Task: estimate the HSE06 on r2SCAN+rVV10 geometries result for aluminum- and gadolinium-doped HfO₂ in the nonpolar Pbcn o-phase (3.12% and 3.12% of cation sites, respectively) with a compensating oxygen deficiency of 1.56% of the O sites (zero external stress, random alloy modelled by one Hf₃₀AlGdO₆₃ SQS) (remark: not checked against measurements; 4f levels left out).
Answer: computed band-gap energy (counting any defect levels) 5.78 eV

Task: estimate the HSE06 on r2SCAN+rVV10 geometries result for rock salt Al0.75Sc0.25N with Ti on 18.8% of the cation sites and compensating vacancies on 6.25% of the cation sites (stress-free, one quasi-random Al24Sc12Ti9N48 cell) (remark: this method missed its lab check).
Answer: computed band-gap energy (counting any defect levels) 1.82 eV

Task: estimate the transition-state theory on rev-vdW-DF2//r2SCAN+rVV10 result for the reaction Ru(tmm)(CO)3 → C7H5O3Ru* + H* (by C-H scission; Ru(tmm)(CO)3 = tricarbonyl(trimethylenemethane)ruthenium) at a full inhibitor layer of acetic acid (bound by AcOH → C2H3O* + O* + ½ H2; 3.9 per nm²), less one molecule per cell, on bare Mo(110) (1.54 nm² cell, gas at 10 Pa) (remark: not checked against measurements; assumes that the H is carried off; no path to this product was searched; with estimated vibrations).
Answer: log10 of the net rate per site in s⁻¹ at 150 °C, ignoring competing reactions -6.9, log10 of the net rate per site in s⁻¹ at 250 °C, ignoring competing reactions -6.2 and log10 of the net rate per site in s⁻¹ at 350 °C, ignoring competing reactions -5.6

Q: What does RPBE + dilute-defect thermodynamics give for interstitial Si in Pt2Si (I4/mmm) (remark: not checked against measurements)?
A: The effective defect formation energy in the stoichiometric compound at low temperature is 2.80 eV.

Task: estimate the CCSD(T)//ωB97X-D3(BJ) result for the gas-phase dissociative ionization e⁻ + ZrMeF → ZrMe⁺ + F + 2 e⁻ (remark: not checked against measurements; a ground state's spin is unsure).
Answer: minimum energy thermochemically required for the reaction at 0 K 12.90 eV

Q: What does one-shot HSE06 on r2SCAN+rVV10 orbitals and geometries give for a free-standing (010) film of 6 cation layers cut from polar orthorhombic (Pca21) Hf0.5Zr0.5O2 (polar axis c, Hf and Zr in alternate planes, in-plane lattice relaxed, with areas as cut, bare) (remark: not checked against measurements; the k-mesh can miss a band edge)?
A: The ionisation potential averaged over the two faces is 8.20 eV, the EA (average of both surfaces) is 2.87 eV and the computed band-gap energy (counting any surface states) is 5.33 eV.

Q: What does RPBE + dilute-defect thermodynamics give for a nickel-on-aluminum antisite in Al₃Ni₅ (Cmmm) (the 2b Al site, with the a axis shorter than b) (remark: not checked against measurements)?
A: The effective defect formation energy in the stoichiometric compound at low temperature is 0.43 eV.

Q: What does a collision-limit estimate on ωB97M(2)//PBE0-D3(BJ) with Lindemann falloff give for the gas-phase reaction AlH(CH3)Br → AlHBr + CH3 (remark: not checked against measurements)?
A: The log10 of the upper limit to the rate constant in s⁻¹ at 300 °C in 100 Pa of N₂ is -14.7.